Q: What does DFT (PBE) give for the (11-20) surface plane of AlScN2 [#156] (10.0 Å thick film)?
A: The ionization energy is 4.26 eV.

Q: What does PW91 give for the (010) surface of Ge3SSeTe [Cm] (4.0 Å film)?
A: The ionization energy is 5.08 eV.

Task: estimate the PBE+D4 result for an atomically thin sheet of Bi4Se3Te3 [#10] (2-layer stack).
Answer: ionization energy 5.24 eV

Q: What does r2SCAN meta-GGA give for a sheet of Sb2Se3?
A: The ionization energy is 5.55 eV.

Q: What does PBE+D3(BJ) give for the (110) surface plane of cubic AlN [#216] (9.3 Å thick film)?
A: The ionization energy is 5.61 eV.
Experimentally, AlN (P63mc) has an ionisation energy of 9.5 eV (air-exposed epitaxial film, unchanged after sputter and anneal, synchrotron ARUPS).

Task: estimate the HSE06 hybrid DFT result for the (110) surface plane of AlAs (4.0 Å thick film).
Answer: ionization energy 6.12 eV
When AlAs (F-43m) is measured, the ionisation energy is 6 eV.

Q: What does DFT (PBE) give for the (100) surface plane of InScLi2O4 [#119] (10.6 Å thick film)?
A: The ionization energy is 5.26 eV.

Q: What does TPSS give for the (100) surface plane of HgCdTe2 [#31] (6.9 Å thick film)?
A: The ionization energy is 5.28 eV.

Q: What does DFT (PBE) give for the (100) surface of TiWO5 [Pmn21] (9.5 Å film)?
A: The ionization energy is 6.58 eV.

Q: What does revPBE give for the (110) surface plane of InScN2 [#123] (9.1 Å thick film)?
A: The ionization energy is 3.56 eV.

Q: What does PW91 give for the (100) surface of GeSiO4 [Cmmm] (12.3 Å film)?
A: The ionization energy is 8.10 eV.

Task: estimate the r2SCAN+D3(BJ) result for an atomically thin sheet of SnGeS2Se2 [#12] (1-layer).
Answer: ionization energy 6.11 eV

Task: estimate the HSE06@PBE result for an atomically thin sheet of β-InSe (3-layer stack).
Answer: ionization energy 5.86 eV

Task: estimate the r2SCAN meta-GGA result for the (110) surface plane of BiCoTi [#216] (8.4 Å thick film).
Answer: ionization energy 4.30 eV

Task: estimate the r2SCAN meta-GGA result for an atomically thin sheet of CdCl2 [#166] (5-layer stack).
Answer: ionization energy 8.30 eV

Q: What does DFT-LDA give for the (001) surface of rock-salt PbSe [Fm-3m] (15.6 Å film)?
A: The ionization energy is 4.57 eV.

Task: estimate the DFT-LDA result for the (010) surface of K2AgTaS4 [Fddd] (6.8 Å film).
Answer: ionization energy 5.07 eV

Q: What does DFT (PBEsol) give for the (0001) surface plane of corundum-type In2O3 [#167] (7.2 Å thick film)?
A: The ionization energy is 6.77 eV.
As measured, In2O3 (Ia-3) has an ionisation energy of 8.15 eV.

Task: estimate the HSE06@PBE result for the (010) surface plane of Au2O3 [#43] (12.8 Å thick film).
Answer: ionization energy 7.49 eV

Q: What does HSE06@PBE give for the (001) surface plane of ZrHfO4 [#4] (15.8 Å thick film)?
A: The ionization energy is 5.77 eV.

Q: What does DFT (PBE) give for a sheet of Sr2PbSn3O6 (remark: doubtful)?
A: The ionization energy is 2.02 eV.

Task: estimate the DFT (PBE) result for the (11-20) surface plane of Ga3P2As [#156] (3.9 Å thick film).
Answer: ionization energy 5.44 eV

Q: What does PBE+D3(BJ) give for an atomically thin sheet of Ti2Cl3Br3 [#8] (2-layer stack) (remark: doubtful)?
A: The ionization energy is 5.15 eV.

Q: What does DFT (PBE) give for the (11-20) surface plane of Mg3SSeTe [#156] (10.6 Å thick film)?
A: The ionization energy is 5.55 eV.